Relaxed structures from a DFT study of interstitial C near the interface of SiO2 on the polar faces of 4H-SiC (model 3)

They can include metastable forms and reference structures, such as a clean host or a free molecule. Learned potentials proposed many of the starting structures, and made any amorphous part.

A periodic cell (C92H8O62Si119), relaxed in r2SCAN:
281
Lattice="11.0972 0 0 -0.4268 11.089 0 -0.2774 0.1456 26.3739" pbc="T T T"
C 4.12 4.505 0.6
C 3.271 7.494 0.581
C 0.035 0.061 0.741
C 8.029 0.798 0.664
C 5.026 1.534 0.691
C 1.956 2.193 0.745
C 10.126 3.021 0.721
C 7.131 3.773 0.67
C 1.151 5.229 0.737
C 5.507 9.654 0.669
C 9.294 5.975 0.786
C 6.309 6.717 0.752
C 0.33 8.181 0.784
C 8.507 8.992 0.813
C 2.412 10.418 0.834
Si 3.713 2.761 1.228
Si 9.769 1.272 1.266
Si 6.734 2.036 1.301
Si 0.723 3.506 1.328
Si 8.845 4.25 1.314
Si 5.846 4.99 1.298
Si 2.862 5.748 1.258
Si 8.026 7.212 1.335
Si 5.009 7.949 1.292
Si 4.186 10.892 1.274
Si -0.108 6.464 1.361
Si 2.026 8.665 1.366
Si 10.226 9.454 1.398
Si 7.171 10.193 1.362
Si 1.622 0.552 1.613
C 9.726 1.283 3.193
C 6.723 2.029 3.192
C 3.719 2.768 3.159
C 0.743 3.505 3.223
C 8.851 4.243 3.209
C 5.855 4.987 3.189
C 2.881 5.737 3.173
C -0.101 6.465 3.245
C 8.013 7.223 3.222
C 5.006 7.947 3.191
C 7.162 10.17 3.235
C 4.165 10.895 3.191
C 2.036 8.671 3.254
C 10.173 9.432 3.277
C 1.611 0.55 3.403
Si 6.297 0.305 3.841
Si 8.435 2.516 3.831
Si 5.433 3.262 3.813
Si 2.454 4.007 3.823
Si 7.573 5.481 3.832
Si 4.58 6.221 3.826
Si 6.72 8.438 3.842
Si 3.341 1.055 3.878
Si 0.308 1.8 3.9
Si 10.561 4.742 3.855
Si 1.606 6.949 3.866
Si 9.722 7.702 3.873
Si 3.74 9.174 3.854
Si 0.765 9.892 3.937
Si 8.876 10.66 3.866
C 6.297 0.301 5.736
C 8.433 2.517 5.732
C 5.438 3.261 5.716
C 2.457 4.005 5.73
C 7.574 5.479 5.731
C 4.583 6.22 5.726
C 6.719 8.431 5.737
C 3.326 1.051 5.766
C 0.318 1.793 5.78
C 10.567 4.744 5.752
C 1.607 6.954 5.762
C 9.716 7.699 5.766
C 3.737 9.177 5.751
C 0.759 9.906 5.81
C 8.867 10.654 5.759
Si 6.72 2.029 6.348
Si 5.863 4.987 6.349
Si 1.608 0.558 6.399
Si 9.711 1.291 6.381
Si 3.738 2.779 6.367
Si 0.752 3.518 6.385
Si 8.859 4.247 6.357
Si 2.884 5.724 6.374
Si -0.101 6.468 6.389
Si 8.005 7.203 6.368
Si 5.011 7.939 6.368
Si 2.038 8.673 6.405
Si 10.142 9.42 6.405
Si 7.152 10.154 6.362
Si 4.168 10.898 6.378
C 6.717 2.026 8.234
C 8.866 4.251 8.242
C 5.861 4.987 8.239
C 7.152 10.145 8.248
C 1.603 0.557 8.293
C 9.715 1.288 8.258
C 3.73 2.777 8.252
C 0.754 3.516 8.278
C 2.88 5.725 8.268
C -0.097 6.476 8.283
C 8.011 7.204 8.256
C 5.006 7.934 8.258
C 2.031 8.677 8.295
C 10.144 9.424 8.293
C 4.158 10.894 8.26
Si 7.155 3.76 8.849
Si 10.987 0.062 8.925
Si 8.006 0.786 8.855
Si 5 1.538 8.87
Si 2.035 2.285 8.917
Si 10.137 3.012 8.888
Si 4.152 4.493 8.895
Si 1.177 5.241 8.916
Si 9.294 5.975 8.893
Si 6.301 6.712 8.872
Si 3.302 7.441 8.922
Si 0.325 8.199 8.943
Si 8.441 8.924 8.906
Si 5.441 9.659 8.879
Si 2.452 10.403 8.915
C 8.001 0.773 10.722
C 7.16 3.76 10.721
C 10.98 0.07 10.834
C 4.988 1.533 10.753
C 2.035 2.29 10.824
C 10.133 3.004 10.778
C 4.145 4.493 10.795
C 1.169 5.244 10.815
C 9.307 5.977 10.789
C 6.309 6.713 10.752
C 3.291 7.434 10.834
C 8.454 8.921 10.81
C 5.437 9.65 10.763
C 2.446 10.405 10.811
C 0.329 8.212 10.864
Si 6.721 2.019 11.276
Si 5.873 4.984 11.342
Si 1.599 0.561 11.44
Si 9.662 1.292 11.423
Si 0.734 3.519 11.419
Si 8.865 4.248 11.383
Si 8.018 7.188 11.408
Si 5.014 7.921 11.392
Si 7.15 10.146 11.372
Si 4.163 10.888 11.387
Si 3.75 2.777 11.461
Si 2.863 5.704 11.482
Si -0.093 6.482 11.467
Si 2.042 8.695 11.499
Si 10.145 9.445 11.508
C 6.704 1.98 13.078
C 5.858 4.988 13.175
C 7.135 10.127 13.242
C 1.598 0.591 13.325
C 9.611 1.294 13.34
C 0.705 3.522 13.297
C 8.862 4.265 13.254
C 8.025 7.186 13.305
C 5.018 7.888 13.265
C 4.175 10.876 13.268
C 3.778 2.776 13.434
C 2.851 5.679 13.441
C -0.074 6.496 13.379
C 2.071 8.718 13.444
C 10.153 9.472 13.476
Si 6.305 0.319 13.768
Si 0.231 1.799 13.845
Si 5.613 3.26 13.849
Si 6.728 8.39 13.823
Si 3.352 1.02 13.914
Si 8.258 2.574 13.92
Si 10.528 4.77 13.918
Si 7.513 5.461 13.881
Si 4.611 6.149 13.883
Si 2.384 3.913 14.049
Si 9.709 7.703 13.999
Si 3.846 9.159 13.975
Si 8.771 10.665 13.991
Si 1.634 6.992 14.055
Si 0.803 9.996 14.074
C 6.97 3.368 15.241
O 6.394 0.475 15.387
O 6.713 8.283 15.447
O 3.423 0.843 15.536
O 0.074 1.878 15.459
C 7.469 4.591 15.538
O 4.777 5.972 15.495
H 9.656 7.646 15.481
O 10.421 4.888 15.565
O 4.222 9.131 15.609
O 8.448 10.7 15.622
O 2.067 3.614 15.684
O 1.73 7.151 15.703
O 1.02 10.235 15.721
H 8.377 4.622 16.115
Si 1.019 2.633 16.528
Si 5.567 8.757 16.494
Si 7.097 11.111 16.45
Si 2.413 0.157 16.598
Si 4.74 6.067 17.096
Si 10.618 4.893 17.168
O 1.7 1.424 17.337
Si 1.895 6.777 17.272
O 6.319 9.949 17.296
O 7.897 1.206 17.461
O 0.028 3.405 17.549
O 5.274 7.542 17.515
O 3.22 5.929 17.564
O 0.693 5.832 17.667
O 5.536 4.875 17.811
O 2.756 10.541 17.815
O 9.388 5.521 18.026
O 1.831 7.93 18.402
Si 7.61 1.671 18.958
O 7.069 3.19 19.033
Si 5.756 4.114 19.214
O 10.524 7.687 19.438
Si 2.606 10.553 19.43
Si 9.656 6.301 19.454
O 4.496 3.188 19.636
O 6.533 0.691 19.692
Si 0.927 8.263 19.719
O 9.01 1.591 19.773
O 1.173 9.873 19.848
O 3.847 9.628 19.932
O 8.194 6.695 19.997
O 3.095 0.961 20.059
O 6.008 5.229 20.355
O 10.439 5.206 20.375
O 5.9 7.887 20.506
Si 3.874 2.197 20.767
Si 6.795 6.572 20.785
Si 4.797 8.944 21.047
O 1.387 7.651 21.159
Si 6.294 0.61 21.306
Si 9.068 1.693 21.378
O 5.045 1.556 21.688
O 2.942 3.062 21.759
O 9.423 3.196 21.808
Si 10.367 4.5 21.826
O 5.599 10.169 21.764
O 10.144 0.669 22.003
O 7.623 1.24 21.984
O 2.794 5.708 22.09
O 3.842 8.127 22.055
Si 2.485 7.288 22.294
O 0.704 4.133 22.444
O 7.137 6.417 22.365
Si 2.304 4.261 22.624
O 9.659 5.556 22.802
O 8.74 9.648 23.252
Si 8.269 6.011 23.435
Si 9.506 11.067 23.441
O 2.022 7.608 23.853
O -0.123 11.021 24.112
O 2.705 4.201 24.209
O 8.682 7.292 24.314
Si 8.063 8.752 24.419
O 9.037 0.842 24.463
O 7.759 4.931 24.496
O 6.456 8.625 24.519
O 5.276 4.134 24.605
O 7.151 2.442 24.658
O 3.964 9.122 24.682
O 5.965 11.113 24.66
O 4.083 6.415 24.755
Si 3.171 7.742 25.045
Si 3.917 4.832 25.106
Si 7.598 1.002 25.184
Si 6.757 3.888 25.191
Si 5.389 9.684 25.186
Si 0.823 0.398 25.559
O 1.363 1.973 25.698
O 8.541 9.453 25.788
O 1.746 10.553 25.783
H 4.755 1.663 25.966
H 9.882 3.191 25.996
H 0.82 5.369 26.012
H 6.05 6.861 26.031
H 9.054 6.135 26.071
H 0.051 8.337 26.06

A periodic cell (C92H8O62Si119), relaxed in r2SCAN:
281
Lattice="11.0972 0 0 -0.4268 11.089 0 -0.2774 0.1456 26.3739" pbc="T T T"
C 4.12 4.5 0.602
C 3.273 7.487 0.583
C 0.036 0.054 0.736
C 8.03 0.792 0.662
C 5.026 1.527 0.689
C 1.957 2.186 0.741
C 10.127 3.014 0.717
C 7.128 3.765 0.67
C 1.153 5.222 0.734
C 6.31 6.711 0.749
C 5.508 9.648 0.667
C 9.295 5.967 0.779
C 0.331 8.173 0.78
C 8.508 8.987 0.808
C 2.413 10.411 0.829
Si 3.713 2.754 1.226
Si 9.77 1.264 1.264
Si 6.734 2.028 1.302
Si 0.724 3.499 1.325
Si 8.845 4.243 1.309
Si 5.847 4.984 1.298
Si 2.862 5.741 1.26
Si 8.028 7.205 1.329
Si 5.012 7.943 1.292
Si 4.186 10.885 1.272
Si -0.107 6.456 1.356
Si 2.026 8.658 1.364
Si 10.228 9.447 1.394
Si 7.172 10.187 1.359
Si 1.623 0.545 1.608
C 9.728 1.274 3.189
C 6.725 2.019 3.19
C 3.721 2.759 3.155
C 0.745 3.496 3.219
C 8.853 4.234 3.204
C 5.857 4.979 3.187
C 2.883 5.728 3.171
C -0.099 6.456 3.24
C 8.016 7.214 3.217
C 5.009 7.938 3.189
C 7.164 10.161 3.231
C 4.168 10.886 3.188
C 2.038 8.663 3.251
C 10.176 9.423 3.272
C 1.613 0.541 3.398
Si 6.3 0.295 3.839
Si 8.438 2.506 3.827
Si 5.435 3.253 3.811
Si 2.457 3.997 3.82
Si 7.576 5.472 3.828
Si 4.582 6.212 3.825
Si 6.723 8.428 3.838
Si 3.343 1.045 3.875
Si 0.31 1.79 3.896
Si 10.563 4.732 3.851
Si 1.608 6.941 3.863
Si 9.725 7.692 3.868
Si 3.742 9.166 3.852
Si 0.767 9.883 3.934
Si 8.879 10.649 3.862
C 6.302 0.289 5.733
C 8.437 2.506 5.727
C 5.442 3.25 5.712
C 2.462 3.993 5.726
C 10.572 4.732 5.747
C 7.578 5.468 5.726
C 4.587 6.209 5.723
C 6.723 8.419 5.733
C 3.741 9.167 5.748
C 3.331 1.039 5.762
C 0.32 1.781 5.776
C 1.611 6.944 5.757
C 9.72 7.687 5.759
C 0.761 9.895 5.807
C 8.869 10.641 5.755
Si 6.724 2.017 6.344
Si 5.867 4.976 6.346
Si 1.613 0.547 6.394
Si 9.713 1.278 6.377
Si 3.743 2.766 6.364
Si 0.757 3.506 6.379
Si 8.863 4.236 6.353
Si 2.887 5.713 6.369
Si -0.097 6.456 6.383
Si 8.009 7.191 6.363
Si 5.015 7.929 6.364
Si 2.042 8.663 6.401
Si 10.143 9.407 6.401
Si 7.157 10.14 6.362
Si 4.173 10.889 6.377
C 6.722 2.012 8.227
C 3.736 2.762 8.249
C 8.872 4.237 8.236
C 5.867 4.974 8.235
C 8.016 7.189 8.249
C 7.157 10.128 8.248
C 1.609 0.546 8.287
C 9.716 1.27 8.253
C 0.761 3.503 8.269
C 2.884 5.714 8.261
C -0.091 6.463 8.276
C 5.011 7.923 8.253
C 2.037 8.666 8.29
C 10.146 9.407 8.289
C 4.166 10.885 8.26
Si 7.161 3.741 8.845
Si 8.003 0.77 8.853
Si 5.011 1.529 8.876
Si 2.041 2.274 8.914
Si 10.145 2.994 8.875
Si 4.155 4.479 8.885
Si 1.181 5.228 8.909
Si 9.299 5.963 8.889
Si 6.31 6.702 8.866
Si 3.308 7.429 8.915
Si 0.331 8.185 8.936
Si 8.444 8.904 8.913
Si 5.445 9.646 8.879
Si 2.461 10.394 8.908
Si 10.566 11.133 8.914
C 7.992 0.751 10.718
C 7.168 3.742 10.714
C 6.318 6.704 10.744
C 5.005 1.529 10.765
C 2.045 2.28 10.827
C 10.146 2.978 10.756
C 4.147 4.48 10.777
C 1.174 5.23 10.811
C 9.318 5.962 10.781
C 3.298 7.423 10.825
C 8.454 8.891 10.827
C 5.439 9.637 10.764
C 2.46 10.399 10.803
C -0.534 11.135 10.815
C 0.338 8.198 10.855
Si 6.738 2.01 11.316
Si 5.876 4.975 11.31
Si 1.607 0.546 11.421
Si 9.66 1.262 11.394
Si 0.733 3.505 11.411
Si 8.883 4.224 11.354
Si 8.023 7.145 11.44
Si 5.021 7.907 11.389
Si 7.15 10.123 11.381
Si 4.175 10.884 11.391
Si 3.765 2.771 11.467
Si 2.872 5.692 11.467
Si -0.084 6.471 11.464
Si 2.051 8.69 11.48
Si 10.15 9.424 11.498
C 6.746 1.988 13.135
C 5.857 4.982 13.121
C 8.924 4.233 13.192
C 1.618 0.571 13.318
C 9.595 1.248 13.26
C 0.709 3.517 13.311
C 5.021 7.872 13.264
C 7.128 10.089 13.256
C 4.19 10.88 13.277
C 3.797 2.777 13.442
C 2.862 5.672 13.422
C -0.05 6.497 13.385
C 8.027 7.098 13.365
C 2.084 8.726 13.414
C 10.155 9.447 13.461
Si 0.21 1.739 13.738
Si 6.326 0.325 13.779
Si 6.735 8.334 13.844
Si 3.369 1.025 13.916
Si 5.66 3.3 13.908
Si 10.524 4.789 13.911
Si 7.528 5.249 13.911
Si 4.628 6.129 13.861
Si 8.334 2.621 13.982
Si 2.405 3.912 14.032
Si 1.667 7.006 14.031
Si 9.713 7.681 14.012
Si 3.856 9.159 13.961
Si 8.77 10.64 13.962
Si 0.8 9.977 14.051
C 7.116 3.753 15.132
O 6.433 0.512 15.402
O 3.404 0.861 15.545
C 10.808 2.197 15.486
O 4.792 5.932 15.479
H 9.702 7.668 15.495
O 6.685 8.217 15.47
O 10.286 4.93 15.557
O 4.218 9.149 15.597
O 8.459 10.662 15.611
O 9.598 2.397 15.702
O 2.104 3.651 15.68
O 1.855 7.257 15.659
O 0.977 10.26 15.704
H 7.132 3.737 16.217
Si 5.533 8.721 16.493
Si 7.109 11.061 16.452
Si 2.363 0.187 16.576
Si 1.033 2.821 16.62
Si 10.532 5.04 17.147
Si 4.648 6.033 17.074
Si 1.874 6.872 17.234
O 1.577 1.451 17.26
O 6.309 9.905 17.286
O 7.891 1.146 17.479
O 3.107 5.875 17.509
O 0.476 6.187 17.468
O 5.156 7.519 17.507
O 0.208 3.704 17.688
O 5.454 4.852 17.797
O 2.686 10.601 17.821
O 9.304 5.554 18.073
O 1.891 7.945 18.45
Si 7.586 1.658 18.955
O 7.032 3.176 18.973
Si 5.736 4.114 19.202
Si 2.58 10.584 19.439
Si 9.635 6.351 19.48
O 10.523 7.727 19.451
O 6.504 0.699 19.705
O 4.482 3.204 19.67
Si 0.931 8.279 19.736
O 8.985 1.6 19.771
O 3.838 9.674 19.928
O 1.16 9.891 19.87
O 3.062 0.994 20.064
O 8.196 6.772 20.058
O 6.036 5.241 20.317
O 10.438 5.252 20.38
O 5.863 7.895 20.498
Si 3.853 2.211 20.793
Si 6.775 6.596 20.793
Si 4.776 8.966 21.043
O 1.37 7.66 21.179
Si 6.277 0.621 21.32
Si 9.055 1.704 21.376
O 5.019 1.554 21.707
O 2.918 3.072 21.781
O 9.426 3.208 21.783
Si 10.353 4.524 21.819
O 5.591 10.176 21.77
O 10.128 0.676 21.998
O 7.607 1.262 21.985
O 2.796 5.72 22.093
O 3.817 8.157 22.05
Si 2.475 7.298 22.304
O 7.08 6.419 22.378
O 0.686 4.172 22.453
Si 2.287 4.282 22.637
O 9.612 5.558 22.791
O 8.738 9.65 23.246
Si 8.229 6.017 23.435
Si 9.502 11.069 23.436
O 2.02 7.605 23.865
O -0.124 11.025 24.103
O 2.685 4.218 24.221
O 8.666 7.294 24.306
Si 8.058 8.757 24.415
O 9.033 0.841 24.46
O 7.726 4.943 24.502
O 6.452 8.631 24.514
O 5.258 4.111 24.606
O 7.155 2.443 24.655
O 3.961 9.12 24.683
O 5.959 11.117 24.66
O 4.088 6.413 24.755
Si 3.911 4.831 25.111
Si 3.174 7.737 25.052
Si 7.595 1.002 25.184
Si 6.742 3.881 25.194
Si 5.386 9.685 25.186
Si 0.823 0.393 25.554
O 1.365 1.967 25.694
O 8.542 9.451 25.784
O 1.745 10.546 25.777
H 4.755 1.656 25.964
H 9.884 3.182 25.992
H 0.824 5.361 26.009
H 6.051 6.854 26.028
H 9.055 6.127 26.064
H 0.054 8.329 26.056

A periodic cell (C92H8O62Si119), relaxed in r2SCAN:
281
Lattice="11.0972 0 0 -0.4268 11.089 0 -0.2774 0.1456 26.3739" pbc="T T T"
C 4.129 4.498 0.59
C 3.278 7.486 0.576
C 0.043 0.054 0.733
C 8.036 0.79 0.658
C 5.034 1.526 0.685
C 1.965 2.185 0.738
C 10.134 3.013 0.715
C 7.141 3.767 0.663
C 1.16 5.221 0.731
C 6.317 6.71 0.745
C 5.514 9.646 0.664
C 9.303 5.966 0.783
C 0.337 8.173 0.778
C 8.514 8.988 0.808
C 2.419 10.41 0.825
Si 3.722 2.753 1.22
Si 9.776 1.263 1.26
Si 6.743 2.029 1.294
Si 0.731 3.498 1.322
Si 8.854 4.242 1.309
Si 5.855 4.982 1.29
Si 2.872 5.74 1.251
Si 8.035 7.205 1.327
Si 5.017 7.941 1.287
Si 4.194 10.884 1.267
Si -0.099 6.456 1.356
Si 2.034 8.658 1.361
Si 10.235 9.447 1.392
Si 7.178 10.186 1.358
Si 1.63 0.544 1.605
C 9.735 1.273 3.186
C 6.733 2.02 3.186
C 3.729 2.759 3.151
C 0.753 3.496 3.216
C 8.86 4.234 3.204
C 5.865 4.978 3.182
C 2.891 5.728 3.166
C -0.09 6.457 3.24
C 8.022 7.215 3.216
C 5.016 7.938 3.186
C 2.046 8.663 3.248
C 7.17 10.161 3.23
C 4.175 10.885 3.186
C 10.183 9.423 3.27
C 1.621 0.54 3.396
Si 6.307 0.296 3.837
Si 8.445 2.506 3.825
Si 5.443 3.254 3.808
Si 2.466 3.998 3.815
Si 10.571 4.733 3.848
Si 7.582 5.473 3.825
Si 4.59 6.212 3.82
Si 6.729 8.429 3.837
Si 3.75 9.165 3.849
Si 3.351 1.046 3.872
Si 0.317 1.79 3.892
Si 1.618 6.94 3.86
Si 9.732 7.692 3.867
Si 0.774 9.882 3.931
Si 8.885 10.65 3.86
C 6.309 0.291 5.732
C 8.444 2.507 5.725
C 5.45 3.252 5.711
C 2.47 3.995 5.722
C 10.578 4.734 5.744
C 7.584 5.47 5.724
C 4.595 6.211 5.721
C 6.729 8.422 5.733
C 3.75 9.166 5.748
C 3.338 1.04 5.761
C 0.328 1.781 5.773
C 1.621 6.943 5.755
C 9.726 7.688 5.76
C 0.77 9.893 5.804
C 8.877 10.642 5.753
Si 6.732 2.018 6.344
Si 8.869 4.238 6.35
Si 5.874 4.978 6.344
Si 1.619 0.545 6.39
Si 9.72 1.279 6.373
Si 3.751 2.769 6.362
Si 0.764 3.509 6.372
Si 2.897 5.713 6.37
Si -0.087 6.458 6.379
Si 8.013 7.194 6.362
Si 5.024 7.928 6.367
Si 2.051 8.662 6.4
Si 10.151 9.408 6.4
Si 7.164 10.143 6.362
Si 4.181 10.888 6.375
C 9.723 1.272 8.25
C 6.73 2.014 8.229
C 3.744 2.767 8.249
C 8.876 4.242 8.235
C 5.872 4.977 8.235
C 8.018 7.194 8.249
C 1.614 0.542 8.281
C 0.768 3.507 8.26
C 2.896 5.714 8.264
C -0.08 6.466 8.27
C 5.022 7.921 8.261
C 2.047 8.665 8.29
C 10.153 9.409 8.29
C 7.166 10.133 8.251
C 4.174 10.882 8.258
Si 7.16 3.748 8.843
Si 8.015 0.775 8.858
Si 5.016 1.527 8.868
Si 2.043 2.271 8.899
Si 10.153 2.997 8.864
Si 4.169 4.483 8.896
Si 1.192 5.231 8.905
Si 9.308 5.974 8.875
Si 6.316 6.696 8.881
Si 3.317 7.429 8.922
Si 0.34 8.188 8.936
Si 8.452 8.907 8.913
Si 5.455 9.646 8.882
Si 2.468 10.392 8.908
Si 10.571 11.136 8.914
C 8.008 0.761 10.733
C 10.153 2.987 10.743
C 7.165 3.75 10.714
C 5.007 1.525 10.752
C 2.038 2.272 10.796
C 4.164 4.48 10.803
C 1.19 5.233 10.806
C 9.328 5.98 10.758
C 6.325 6.693 10.772
C 3.31 7.423 10.835
C 8.464 8.896 10.826
C 5.453 9.636 10.768
C 2.465 10.396 10.803
C -0.534 11.14 10.822
C 0.348 8.203 10.855
Si 6.734 2.015 11.3
Si 8.887 4.246 11.302
Si 1.609 0.544 11.421
Si 9.68 1.28 11.406
Si 3.742 2.756 11.433
Si 0.746 3.506 11.395
Si 5.89 4.969 11.379
Si 8.036 7.152 11.439
Si 5.033 7.907 11.403
Si 7.165 10.127 11.386
Si 4.182 10.881 11.385
Si 2.885 5.693 11.485
Si -0.074 6.473 11.452
Si 2.06 8.688 11.491
Si 10.158 9.427 11.505
C 6.734 1.991 13.119
C 8.935 4.257 13.12
C 5.882 4.938 13.242
C 1.601 0.567 13.305
C 9.634 1.286 13.322
C 0.718 3.51 13.272
C 5.041 7.873 13.277
C 7.155 10.098 13.261
C 4.201 10.876 13.267
C 3.732 2.739 13.373
C -0.046 6.489 13.364
C 8.046 7.111 13.368
C 2.093 8.714 13.431
C 2.881 5.667 13.451
C 10.165 9.453 13.469
Si 6.338 0.313 13.779
Si 0.251 1.787 13.826
Si 8.351 2.639 13.811
Si 3.343 0.995 13.893
Si 5.501 3.165 13.856
Si 10.548 4.763 13.877
Si 4.644 6.141 13.917
Si 6.752 8.348 13.861
Si 2.383 3.902 14.026
Si 7.626 5.281 13.951
Si 1.656 6.989 14.04
Si 9.735 7.681 14.011
Si 3.867 9.161 13.966
Si 8.794 10.655 13.992
Si 0.81 9.98 14.062
C 7.579 3.704 15.252
O 6.463 0.505 15.393
O 0.09 1.869 15.437
O 3.41 0.846 15.52
C 6.265 3.501 15.506
O 10.329 4.856 15.508
H 9.727 7.646 15.494
O 6.702 8.269 15.49
O 4.802 6.076 15.55
O 4.235 9.189 15.597
O 8.492 10.694 15.629
O 2.066 3.619 15.661
O 1.733 7.186 15.681
O 1.013 10.238 15.708
H 5.773 4.26 16.079
Si 1.01 2.646 16.51
Si 5.554 8.807 16.508
Si 7.15 11.119 16.46
Si 2.397 0.167 16.585
Si 10.515 4.882 17.11
Si 4.667 6.173 17.156
Si 1.819 6.784 17.246
O 1.697 1.443 17.326
O 6.344 9.978 17.304
O 7.949 1.224 17.461
O 0.002 3.422 17.508
O 0.579 5.869 17.565
O 3.142 5.929 17.55
O 5.16 7.657 17.57
O 2.723 10.536 17.807
O 5.494 5.039 17.93
O 9.312 5.493 18.015
O 1.772 7.915 18.397
Si 7.606 1.714 18.942
O 7.016 3.216 18.968
Si 5.724 4.144 19.254
Si 9.614 6.266 19.441
O 10.483 7.657 19.446
Si 2.575 10.542 19.421
O 4.462 3.199 19.626
O 6.54 0.717 19.67
Si 0.882 8.247 19.723
O 8.991 1.677 19.785
O 1.145 9.857 19.849
O 3.826 9.622 19.913
O 3.067 0.954 20.046
O 8.16 6.662 20.009
O 10.407 5.165 20.35
O 6.01 5.175 20.465
O 5.861 7.849 20.51
Si 3.847 2.192 20.751
Si 6.776 6.554 20.824
Si 4.775 8.938 21.03
O 1.355 7.637 21.161
Si 6.284 0.612 21.28
Si 9.047 1.716 21.394
O 5.027 1.548 21.659
O 2.923 3.057 21.749
O 5.597 10.164 21.722
Si 10.358 4.507 21.825
O 9.409 3.204 21.871
O 10.121 0.669 21.988
O 7.601 1.244 21.98
O 3.808 8.149 22.048
O 2.794 5.712 22.084
Si 2.465 7.289 22.291
O 0.699 4.152 22.441
O 7.136 6.458 22.404
Si 2.301 4.264 22.617
O 9.666 5.599 22.774
O 8.75 9.638 23.248
Si 8.282 6.022 23.446
Si 9.505 11.065 23.429
O 2.014 7.604 23.855
O -0.121 11.029 24.098
O 2.718 4.195 24.198
O 8.693 7.289 24.345
Si 8.07 8.75 24.42
O 9.035 0.839 24.451
O 7.796 4.909 24.484
O 6.463 8.619 24.514
O 5.296 4.153 24.593
O 7.141 2.432 24.654
O 4.083 6.414 24.745
O 3.967 9.117 24.677
O 5.966 11.105 24.653
Si 3.171 7.738 25.04
Si 3.928 4.831 25.095
Si 7.598 0.994 25.178
Si 6.772 3.885 25.183
Si 5.394 9.675 25.181
Si 0.828 0.393 25.549
O 1.371 1.967 25.691
O 8.541 9.463 25.785
O 1.75 10.546 25.774
H 4.764 1.654 25.959
H 9.889 3.183 25.99
H 0.829 5.361 26.006
H 6.057 6.854 26.024
H 9.065 6.125 26.069
H 0.059 8.328 26.054
